Computed values

Compound  System  Theory  Result
CH₃C(CH₃)N/NiAl(100) (Al-terminated)  -  rev-vdW-DF2  d(N_ads–Al_surf), shortest 1.96 Å; C-C bond length of the adsorbed species 1.50 Å; r(C–N) within the adsorbate 1.29 Å
Me-amd adsorbed on Al/Cu-terminated θ-CuAl2(101)  Me-amd: N,N'-dimethylacetamidinate  rev-vdW-DF2  d(N_ads–Al_surf), shortest 1.92 Å; maximum C-N bond length within the adsorbate 1.47 Å; C-C bond length of the adsorbed species 1.51 Å
CH₃NH/Ni₂Al₃(101̄1) (Al-terminated)  -  rev-vdW-DF2  d(N_ads–Al_surf), shortest 2.02 Å; r(C–H) within the adsorbate 1.10 Å; r(C–N) within the adsorbate 1.48 Å; r(N–H) within the adsorbate 1.03 Å